Simulation summary

* alpha-quartz SiO2 (space group P3221), C on Si's site next to a vacancy of O, net spin 1 μB at charge +1 and 0 μB at charge 0, in a metastable form at charge +1: DD-r²SCAN (remark: one charge is never the lowest (negative U); such values missed their lab check) Franck–Condon relaxation energy in charge state +1 after a vertical transition from charge state 0 3.88 eV, Franck–Condon relaxation energy in charge state 0 after a vertical transition from charge state +1 3.23 eV
* AlN (aluminum nitride), C dopant on a N site paired with a missing Al atom (CN–VAl), overall spin moment 0 μB when the defect charge is -2, 1 μB when it is -3, metastable arrangement when it is -2: DD-r²SCAN (remark: a lower electronic state was found; the pair isn't bound at some charges; such values missed their lab check) Franck–Condon relaxation energy in charge state -2 after a vertical transition from charge state -3 0.67 eV, SHR in charge state -2, from the geometry of charge state -3 12, ħω_eff, charge state q = -2, along the -2/-3 configuration coordinate 48 meV, Franck–Condon relaxation energy in charge state -3 after a vertical transition from charge state -2 0.70 eV, SHR in charge state -3, from the geometry of charge state -2 12, ħω_eff, charge state q = -3, along the -2/-3 configuration coordinate 49 meV
* GaAs (gallium arsenide), O dopant on an As site paired with a missing Ga atom (OAs–VGa), N↑ − N↓ equivalent to 2 μB at q = 0 and 1 μB at q = -1: DD-r²SCAN (remark: from an extrapolated curve; such values missed their lab check) Franck–Condon relaxation energy in charge state 0 after a vertical transition from charge state -1 0.15 eV, SHR in charge state 0, from the geometry of charge state -1 14
* monoclinic HfO2 (space group P21/c), S on O's site next to interstitial H, on the O site with 3 Hf neighbours at a mean 2.08 Å, net spin 1 μB at charge +2 and 0 μB at charge +1: HISS (remark: it has rearranged away from the named sites; one charge is never the lowest (negative U); such values missed their lab check) Franck–Condon relaxation energy in charge state +2 after a vertical transition from charge state +1 1.21 eV, SHR in charge state +2, from the geometry of charge state +1 33, ħω_eff, charge state q = +2, along the +2/+1 configuration coordinate 32 meV, Franck–Condon relaxation energy in charge state +1 after a vertical transition from charge state +2 1.58 eV, SHR in charge state +1, from the geometry of charge state +2 40, ħω_eff, charge state q = +1, along the +2/+1 configuration coordinate 35 meV